Relaxed structures from a DFT study of C on O's site in SnO2 (P42/mnm)

They can include metastable forms, forms that only their symmetry keeps from distorting, and reference structures, such as a clean host or a free molecule. Many lattices were held, and may come from another functional. Learned potentials proposed many of the starting structures, and made any amorphous part.

A supercell with the defect (1 C, 47 O and 24 Sn atoms, charge -1, net moment 1 μB), relaxed in r2SCAN:
72
Lattice="0 0 -9.602 -9.5191 0 3.2007 4.7596 9.5191 0" pbc="T T T"
O -0.994 0.876 -8.046
Sn -2.372 2.372 -8.007
O 0.93 3.889 -8.02
O -0.919 5.707 -7.997
Sn 2.39 7.135 -8.011
O 0.923 8.578 -8.005
O -8.063 1.438 -6.443
O -3.287 1.448 -6.406
O -6.226 3.306 -6.397
O -1.436 3.294 -6.404
Sn -4.756 4.75 -6.402
Sn 0.009 4.767 -6.402
O -3.28 6.18 -6.415
O 1.469 6.219 -6.403
O -1.465 8.079 -6.406
O 3.289 8.064 -6.403
Sn 0.016 9.513 -6.403
Sn 4.736 9.495 -6.4
O -5.613 0.942 -4.822
O -1 0.876 -4.756
Sn -7.143 2.373 -4.797
Sn -2.378 2.372 -4.798
O -3.811 3.841 -4.813
O 0.925 3.889 -4.783
O -5.652 5.712 -4.814
O -0.926 5.71 -4.805
Sn -2.391 7.142 -4.81
Sn 2.387 7.135 -4.792
O -3.905 8.497 -4.847
O 0.921 8.569 -4.795
Sn -4.76 0.006 -3.2
C -8.078 1.421 -3.203
O -3.311 1.466 -3.192
O -1.462 3.317 -3.199
O -6.167 3.372 -3.201
Sn -4.741 4.77 -3.201
Sn -0.009 4.771 -3.2
O -3.28 6.199 -3.2
O 1.458 6.208 -3.196
O -1.491 8.095 -3.201
O 3.288 8.062 -3.186
Sn 4.754 9.518 -3.195
O -5.625 0.938 -1.581
O -0.938 0.922 -1.599
Sn -7.145 2.374 -1.606
Sn -2.381 2.379 -1.599
O -3.814 3.847 -1.59
O 0.918 3.844 -1.601
O -5.655 5.713 -1.588
O -0.92 5.709 -1.601
Sn -2.393 7.144 -1.591
Sn 2.378 7.132 -1.602
O -3.906 8.498 -1.554
O 0.913 8.57 -1.606
O -8.066 1.439 0.041
O -3.305 1.46 -0.004
O -6.227 3.307 -0.006
O -1.458 3.316 -0.001
Sn -4.757 4.751 0
Sn -0.006 4.771 -0.001
O -3.275 6.177 0.014
O 1.457 6.214 -0.003
O -1.464 8.075 0.004
O 3.285 8.065 -0.016
Sn 0.011 9.516 0
Sn 4.757 9.516 -0.005
O -5.659 0.935 1.601
Sn -7.144 2.374 1.6
O -3.845 3.81 1.601
O -5.68 5.675 1.601
Sn -2.384 7.141 1.602
O -3.862 8.562 1.599

A supercell with the defect (1 C, 47 O and 24 Sn atoms, charge -1, net moment 1 μB), relaxed in HSE06:
72
Lattice="0 0 -9.602 -9.5191 0 3.2007 4.7596 9.5191 0" pbc="T T T"
O -0.989 0.878 -8.048
Sn -2.372 2.371 -8.007
O 0.923 3.892 -8.019
O -0.921 5.704 -7.998
Sn 2.391 7.135 -8.01
O 0.924 8.582 -8.004
O -8.062 1.44 -6.444
O -3.285 1.449 -6.406
O -6.228 3.302 -6.397
O -1.442 3.294 -6.405
Sn -4.755 4.749 -6.402
Sn 0.007 4.768 -6.402
O -3.282 6.185 -6.415
O 1.472 6.222 -6.402
O -1.464 8.074 -6.406
O 3.292 8.063 -6.403
Sn 0.016 9.512 -6.403
Sn 4.739 9.498 -6.401
O -5.613 0.933 -4.822
O -0.996 0.879 -4.756
Sn -7.143 2.373 -4.798
Sn -2.378 2.372 -4.798
O -3.814 3.842 -4.813
O 0.919 3.893 -4.783
O -5.653 5.707 -4.816
O -0.928 5.707 -4.806
Sn -2.392 7.142 -4.811
Sn 2.388 7.136 -4.792
O -3.899 8.506 -4.848
O 0.923 8.572 -4.795
Sn -4.759 0.005 -3.199
Sn -0.006 0 -3.195
C -8.076 1.427 -3.202
O -3.309 1.467 -3.191
O -1.466 3.316 -3.198
O -6.165 3.369 -3.202
Sn -4.743 4.768 -3.201
Sn -0.01 4.772 -3.2
O -3.284 6.203 -3.199
O 1.459 6.211 -3.196
O -1.489 8.087 -3.201
O 3.288 8.058 -3.186
O -5.624 0.93 -1.582
O -0.937 0.919 -1.6
Sn -7.145 2.375 -1.605
Sn -2.381 2.379 -1.599
O -3.817 3.848 -1.588
O 0.915 3.847 -1.6
O -5.656 5.709 -1.588
O -0.921 5.705 -1.601
Sn -2.394 7.145 -1.591
Sn 2.378 7.131 -1.601
O -3.9 8.508 -1.553
O 0.915 8.573 -1.604
O -8.066 1.442 0.042
O -3.302 1.46 -0.003
O -6.229 3.303 -0.007
O -1.461 3.315 -0.002
Sn -4.757 4.751 0
Sn -0.007 4.772 -0.001
O -3.278 6.183 0.013
O 1.458 6.216 -0.002
O -1.464 8.07 0.003
O 3.285 8.06 -0.016
Sn 0.011 9.515 0
Sn 4.757 9.517 -0.006
O -5.658 0.931 1.6
Sn -7.146 2.372 1.6
O -3.847 3.813 1.601
O -5.679 5.671 1.6
Sn -2.385 7.141 1.601
O -3.861 8.567 1.6

A supercell with the defect (1 C, 47 O and 24 Sn atoms, charge -1, net moment 1 μB), relaxed in PBEsol:
72
Lattice="0 0 -9.602 -9.5191 0 3.2007 4.7596 9.5191 0" pbc="T T T"
O -0.982 0.883 -8.042
Sn -2.37 2.372 -8.006
O 0.921 3.881 -8.02
O -0.908 5.717 -7.996
Sn 2.392 7.135 -8.01
O 0.914 8.57 -8.005
O -8.053 1.43 -6.442
O -3.277 1.441 -6.407
O -6.235 3.312 -6.396
O -1.442 3.3 -6.404
Sn -4.755 4.749 -6.402
Sn 0.01 4.768 -6.402
O -3.269 6.17 -6.415
O 1.481 6.212 -6.402
O -1.475 8.089 -6.405
O 3.28 8.074 -6.402
Sn 0.017 9.512 -6.404
Sn 4.741 9.495 -6.4
O -0.99 0.882 -4.759
O -5.601 0.952 -4.822
Sn -7.144 2.371 -4.797
Sn -2.378 2.372 -4.799
O -3.819 3.835 -4.813
O 0.917 3.882 -4.784
O -5.641 5.721 -4.814
O -0.915 5.719 -4.805
Sn -2.392 7.142 -4.811
Sn 2.388 7.136 -4.791
O -3.919 8.486 -4.846
O 0.91 8.56 -4.795
Sn -4.761 0.005 -3.2
Sn -0.006 0 -3.194
C -8.065 1.413 -3.203
O -3.303 1.459 -3.192
O -1.471 3.323 -3.199
O -6.178 3.378 -3.201
Sn -4.743 4.769 -3.201
Sn -0.01 4.772 -3.2
O -3.269 6.19 -3.199
O 1.469 6.198 -3.197
O -1.505 8.106 -3.201
O 3.278 8.072 -3.185
O -5.616 0.946 -1.582
O -0.929 0.928 -1.599
Sn -7.146 2.373 -1.606
Sn -2.381 2.379 -1.599
O -3.822 3.841 -1.591
O 0.909 3.837 -1.601
O -5.643 5.722 -1.587
O -0.909 5.719 -1.601
Sn -2.394 7.145 -1.591
Sn 2.377 7.131 -1.601
O -3.921 8.487 -1.555
O 0.901 8.559 -1.607
O -8.056 1.431 0.039
O -3.297 1.454 -0.003
O -6.236 3.312 -0.008
O -1.467 3.324 -0.001
Sn -4.756 4.75 0
Sn -0.007 4.772 -0.001
O -3.262 6.166 0.014
O 1.467 6.205 -0.002
O -1.475 8.084 0.004
O 3.274 8.075 -0.016
Sn 0.012 9.515 0
Sn 4.758 9.517 -0.005
O -5.65 0.941 1.601
Sn -7.143 2.374 1.6
O -3.856 3.801 1.601
O -5.67 5.682 1.601
Sn -2.384 7.141 1.602
O -3.874 8.552 1.599

A supercell with the defect (1 C, 47 O and 24 Sn atoms, charge -1, net moment 1 μB), relaxed in RPBE:
72
Lattice="0 0 -9.602 -9.5191 0 3.2007 4.7596 9.5191 0" pbc="T T T"
O -0.952 0.913 -8.039
Sn -2.368 2.373 -8.006
O 0.898 3.849 -8.019
O -0.88 5.748 -7.996
Sn 2.394 7.137 -8.01
O 0.887 8.539 -8.004
O -8.027 1.399 -6.442
O -3.254 1.413 -6.408
O -6.258 3.339 -6.394
O -1.463 3.327 -6.403
Sn -4.755 4.748 -6.402
Sn 0.012 4.768 -6.402
O -3.24 6.138 -6.415
O 1.505 6.184 -6.402
O -1.503 8.121 -6.404
O 3.254 8.106 -6.402
Sn 0.017 9.513 -6.403
O -0.96 0.912 -4.763
O -5.573 0.986 -4.822
Sn -7.146 2.367 -4.795
Sn -2.377 2.372 -4.799
O -3.841 3.807 -4.811
O 0.894 3.849 -4.785
O -5.617 5.748 -4.815
O -0.887 5.75 -4.804
Sn -2.391 7.141 -4.811
Sn 2.389 7.138 -4.792
O -3.948 8.45 -4.847
O 0.882 8.53 -4.794
Sn -4.763 0.007 -3.2
Sn -0.004 -0.001 -3.195
C -8.034 1.377 -3.203
O -3.277 1.429 -3.192
O -1.491 3.349 -3.198
O -6.21 3.408 -3.202
Sn -4.744 4.769 -3.201
Sn -0.009 4.771 -3.2
O -3.243 6.159 -3.199
O 1.496 6.167 -3.198
O -1.535 8.139 -3.202
O 3.249 8.106 -3.184
Sn -4.77 9.492 -3.199
O -5.587 0.98 -1.581
O -0.902 0.957 -1.599
Sn -7.148 2.368 -1.609
Sn -2.38 2.378 -1.599
O -3.846 3.812 -1.593
O 0.888 3.809 -1.6
O -0.882 5.749 -1.601
O -5.62 5.75 -1.587
Sn -2.393 7.144 -1.591
Sn 2.376 7.132 -1.602
O -3.948 8.453 -1.553
O 0.87 8.527 -1.607
O -8.03 1.401 0.039
O -3.27 1.423 -0.002
O -6.258 3.339 -0.009
O -1.488 3.351 -0.002
Sn -4.757 4.75 0
Sn -0.006 4.772 -0.001
O -3.235 6.135 0.014
O 1.495 6.175 -0.001
O -1.503 8.116 0.003
O 3.245 8.109 -0.017
Sn 0.012 9.515 0
O -5.626 0.97 1.601
Sn -7.141 2.375 1.599
O -3.878 3.773 1.6
O -5.646 5.712 1.601
Sn -2.384 7.141 1.602
O -3.901 8.518 1.599
Sn -4.76 9.516 3.196
